DFT results

We ran RPBE on rescaled rev-vdW-DF2 geometries on As_Si in C54-TiSi2(131) (Si/Ti termination, site depth 2.8 Å) (unit cell with a < b < c) (remark: the same calculation in rev-vdW-DF2 missed its lab check on pure metals) and found that its As-on-Si defect formation energy E_f (chemical potentials: gas-phase AsH3 − 3/2 H2 for As, elemental solid for Si) is -0.26 eV and its segregation energy relative to the equivalent site 4.6 Å below the surface (negative if this site is favored) is 0.07 eV.
When phosphorus incorporated at one Si lattice site 3.2 Å beneath the Mo3Si(110) surface (Si-terminated) is calculated with RPBE on rescaled rev-vdW-DF2 geometries (remark: the same calculation in rev-vdW-DF2 missed its lab check on pure metals), the P-on-Si defect formation energy E_f (chemical potentials: gas-phase PH3 − 3/2 H2 for P, elemental solid for Si) is 0.74 eV.
We ran r2SCAN+rVV10 on rescaled rev-vdW-DF2 geometries on titanium incorporated at one Al lattice site 4.0 Å beneath the Al3Ti(110) surface (Al-terminated) (remark: the same calculation in rev-vdW-DF2 missed its lab check on pure metals) and found that its energy to replace one aluminum atom with titanium using the elemental solids as reservoirs is 0.32 eV.
We ran r2SCAN+rVV10 on rescaled rev-vdW-DF2 geometries on W in place of one Si atom 3.1 Å below the Ni-terminated δ-Ni2Si(100) surface (axes b < a < c) (remark: the same calculation in rev-vdW-DF2 missed its lab check on pure metals; the clean slab may be magnetic) and found that its energy to replace one silicon atom with tungsten using the elemental solids as reservoirs is 3.01 eV.
When Cl in place of one Mo atom 1.2 Å below the Si-terminated hexagonal MoSi2(10-11) surface (Cl relaxes off the site) is calculated with RPBE on rescaled rev-vdW-DF2 geometries (remark: the same calculation in rev-vdW-DF2 missed its lab check on pure metals; metastable, as the impurity lies lower away from the site), the E_f(Cl_Mo) vs. HCl(g) − 0.5 H2(g) and solid Mo is 1.76 eV.
We ran r2SCAN+rVV10 on rescaled rev-vdW-DF2 geometries on B in place of one Mo atom 4.6 Å below the Mo(100) surface (remark: the same calculation in rev-vdW-DF2 missed its lab check on pure metals) and found that its B-on-Mo defect formation energy E_f (chemical potentials: gas-phase BH3 − 3/2 H2 for B, elemental solid for Mo) is 1.45 eV.
When Hf_Ni in NiSi(111) (Ni/Si-terminated, site depth 1.7 Å) (lattice constants ordered b < a < c, hafnium displaced from the site upon relaxation) is calculated with BEEF-vdW on rescaled rev-vdW-DF2 geometries (remark: the same calculation in rev-vdW-DF2 missed its lab check on pure metals; a host atom moved far off its site), the incorporation energy of Hf in place of Ni with respect to crystalline Hf and ferromagnetic crystalline Ni is 0.77 eV.
When Mo in place of one Ti atom 4.2 Å below the TiN(100) surface is calculated with RPBE on rescaled rev-vdW-DF2 geometries (remark: the same calculation in rev-vdW-DF2 missed its lab check on pure metals), the energy to replace one titanium atom with molybdenum using the elemental solids as reservoirs is 3.07 eV.
We ran RPBE on rescaled rev-vdW-DF2 geometries on Zn in place of one Ir atom 3.5 Å below the Si-terminated IrSi(011) surface (axes b < a < c) (remark: the same calculation in rev-vdW-DF2 missed its lab check on pure metals; a whole plane shifted sideways, so it may depend on the slab's size) and found that its energy to replace one iridium atom with zinc using the elemental solids as reservoirs is 0.93 eV.
When Ge-substituted θ-CuAl2(001) (Al-terminated, one Al → Ge, site depth 2.3 Å) is calculated with RPBE on rescaled rev-vdW-DF2 geometries (remark: the same calculation in rev-vdW-DF2 missed its lab check on pure metals), the energy to replace one aluminum atom with germanium using the elemental solids as reservoirs is 0.54 eV.
We ran r2SCAN+rVV10 on rescaled rev-vdW-DF2 geometries on stepped Rh(211) with one Rh atom at a depth of 2.2 Å replaced by W (remark: the same calculation in rev-vdW-DF2 missed its lab check on pure metals; the slab may have a lower magnetic state) and found that its energy to replace one rhodium atom with tungsten using the elemental solids as reservoirs is -1.27 eV and its segregation energy relative to the equivalent site 4.5 Å below the surface (negative if this site is favored) is -0.41 eV.
We ran rev-vdW-DF2 on F in place of one Ru atom 3.9 Å below the stepped Ru(10-15) surface (remark: this method missed its lab check on pure metals) and found that its E_f(F_Ru) vs. HF(g) − 0.5 H2(g) and solid Ru is 4.42 eV.
When Sn in place of one Ta atom 4.2 Å below the Si-terminated TaSi2(10-12) surface is calculated with BEEF-vdW on rescaled rev-vdW-DF2 geometries (remark: the same calculation in rev-vdW-DF2 missed its lab check on pure metals; metastable, as a structure with a displaced host atom lies lower), the substitutional defect formation energy with chemical potentials from solid α-Sn and solid Ta is 5.01 eV.
When Sn in place of one Ni atom 2.1 Å below the Al/Ni-terminated NiAl(110) surface is calculated with RPBE on rescaled rev-vdW-DF2 geometries (remark: the same calculation in rev-vdW-DF2 missed its lab check on pure metals; metastable, as a structure with a displaced host atom lies over 1 eV lower), the substitution energy (Sn taken from solid α-Sn, Ni returned to ferromagnetic solid Ni) is 2.88 eV and the segregation energy relative to the equivalent site 4.2 Å below the surface (negative if this site is favored) is -0.68 eV.
When the Si-terminated tetragonal WSi2(112) surface with one Si atom at 4.4 Å depth replaced by C is calculated with rev-vdW-DF2 (remark: this method missed its lab check on pure metals), the C-on-Si formation energy E_form (chemical potentials: gas-phase CH4 − 2 H2 for C, elemental solid for Si) is 4.42 eV.
We ran PBEsol on r2SCAN geometries on substitutional Ir on the Pd site in amorphous Pd78Cu6Si16 (mean value over the sites sampled) (remark: not checked against measurements; a learned potential made the glass) and found that its E_f of the substitutional defect relative to bulk Ir and bulk Pd is 0.86 eV.
When hydrogen incorporated at one Si lattice site 1.5 Å beneath the CoSi2(111) surface (Si-terminated) (H sits at the side of the vacancy, whose formation is included) is calculated with BEEF-vdW on rescaled rev-vdW-DF2 geometries (remark: the same calculation in rev-vdW-DF2 missed its lab check on pure metals; the thin clean slab is slightly more stable with its upper planes slid; metastable, as the impurity lies lower away from the site), the substitution energy (H taken from gaseous ½ H2, Si returned to solid Si) is 2.26 eV and the segregation energy relative to the equivalent site 6.1 Å below the surface (negative if this site is favored) is 0.09 eV.
When O_Co in CoAl(110) (Al/Co-terminated, site depth 4.1 Å) (relaxed O position: off-site) is calculated with rev-vdW-DF2 (remark: this method missed its lab check on pure metals), the substitutional formation energy (O from H2O(g) − H2(g), Co to ferromagnetic solid Co) is 1.60 eV.
When Mo-doped Cu(110) (one substitutional Mo in the topmost layer) is calculated with BEEF-vdW on rescaled rev-vdW-DF2 geometries (remark: the same calculation in rev-vdW-DF2 missed its lab check on pure metals; magnetic, but relaxed without spin), the energy to replace one copper atom with molybdenum using the elemental solids as reservoirs is 2.82 eV and the segregation energy relative to the equivalent site 3.7 Å below the surface (negative if this site is favored) is 1.06 eV.
When B_Si in ScSi(010) (Sc-terminated, site depth 5.4 Å) (axes c < a < b) is calculated with RPBE on rescaled rev-vdW-DF2 geometries (remark: the same calculation in rev-vdW-DF2 missed its lab check on pure metals; run without spin, though it may be magnetic), the B-on-Si defect formation energy E_f (chemical potentials: gas-phase BH3 − 3/2 H2 for B, elemental solid for Si) is 0.15 eV.
We ran RPBE on rescaled rev-vdW-DF2 geometries on Mo substituting for one Ti atom at a depth of 4.2 Å in Al-terminated γ-TiAl(110) (indices given with respect to the four-atom unit cell) (remark: the same calculation in rev-vdW-DF2 missed its lab check on pure metals) and found that its energy to replace one titanium atom with molybdenum using the elemental solids as reservoirs is 0.29 eV.
When Si in place of one Ta atom 0.6 Å below the N-terminated ε-TaN(10-11) surface is calculated with RPBE on rescaled rev-vdW-DF2 geometries (remark: the same calculation in rev-vdW-DF2 missed its lab check on pure metals), the energy to replace one tantalum atom with silicon using the elemental solids as reservoirs is 1.23 eV.
When Cl-doped Pt(111) (one substitutional dopant, site 2.3 Å below the surface) is calculated with r2SCAN+rVV10 on rescaled rev-vdW-DF2 geometries (remark: the same calculation in rev-vdW-DF2 missed its lab check on pure metals), the E_f(Cl_Pt) vs. HCl(g) − 0.5 H2(g) and solid Pt is 3.24 eV and the segregation energy relative to the equivalent site 4.6 Å below the surface (negative if this site is favored) is -0.24 eV.
When Ag in place of one Ir atom 4.4 Å below the Al/Ir-terminated IrAl(110) surface is calculated with RPBE on rescaled rev-vdW-DF2 geometries (remark: the same calculation in rev-vdW-DF2 missed its lab check on pure metals), the energy to replace one iridium atom with silver using the elemental solids as reservoirs is 2.23 eV.
When the Al/Rh-terminated (110) face of RhAl with one antimony atom substituted at a top-layer aluminum site is calculated with rev-vdW-DF2 (remark: this method missed its lab check on pure metals), the Sb-on-Al defect formation energy E_f (chemical potentials: gas-phase SbH3 − 3/2 H2 for Sb, elemental solid for Al) is -1.51 eV and the segregation energy relative to the equivalent site 4.3 Å below the surface (negative if this site is favored) is -2.84 eV.
We ran rev-vdW-DF2 on Ni-doped W(110) (one substitutional dopant, site 4.4 Å below the surface) (remark: this method missed its lab check on pure metals) and found that its substitution energy relative to bulk W and ferromagnetic bulk Ni is 1.07 eV.
When substitutional Bi on the Ta site in amorphous TaN (mean value over the sites sampled) is calculated with PBEsol on r2SCAN geometries (remark: not checked against measurements; a learned potential made the glass), the E_f of the substitutional defect relative to bulk Bi and bulk Ta is 4.68 eV.
We ran rev-vdW-DF2 on substitutional As at a top-layer Al site of the Al-terminated RuAl(100) surface (remark: this method missed its lab check on pure metals) and found that its As-on-Al defect formation energy E_f (chemical potentials: gas-phase AsH3 − 3/2 H2 for As, elemental solid for Al) is -0.66 eV and its segregation energy relative to the equivalent site 5.8 Å below the surface (negative if this site is favored) is -0.46 eV.
We ran RPBE on rescaled rev-vdW-DF2 geometries on Ta in place of one Si atom 3.1 Å below the Si-terminated PtSi(011) surface (axes b < a < c) (remark: the same calculation in rev-vdW-DF2 missed its lab check on pure metals) and found that its energy to replace one silicon atom with tantalum using the elemental solids as reservoirs is 1.44 eV and its segregation energy relative to the equivalent site 5.1 Å below the surface (negative if this site is favored) is -0.34 eV.
We ran rev-vdW-DF2 on substitutional Al at a lattice site 3.4 Å below the ferromagnetic Ni(100) surface (remark: this method missed its lab check on pure metals) and found that its incorporation energy of Al in place of Ni with respect to crystalline Al and ferromagnetic crystalline Ni is -1.57 eV and its segregation energy relative to the equivalent site 5.2 Å below the surface (negative if this site is favored) is 0.03 eV.
We ran PBEsol on r2SCAN geometries on substitutional Au on the Ta site in amorphous TaC (mean value over the sites sampled) (remark: not checked against measurements; a learned potential made the glass) and found that its E_f of the substitutional defect relative to bulk Au and bulk Ta is 3.35 eV.
When carbon incorporated at one Si lattice site 5.3 Å beneath the ZrSi2(021) surface (Si-terminated) (axes c < a < b) is calculated with r2SCAN+rVV10 on rescaled rev-vdW-DF2 geometries (remark: the same calculation in rev-vdW-DF2 missed its lab check on pure metals), the C-on-Si formation energy E_form (chemical potentials: gas-phase CH4 − 2 H2 for C, elemental solid for Si) is 4.53 eV.